{"formula": "monoclinic MgGa2GeP4", "sg": "Pc, #7", "xc": "r²SCAN", "bulk modulus K [GPa]": 78}
{"formula": "orthorhombic V2O5", "sg": "Ama2, #40", "xc": "r²SCAN", "bulk modulus K [GPa]": 47, "measured": "V2O5 (Pmmn): bulk modulus = 50 GPa"}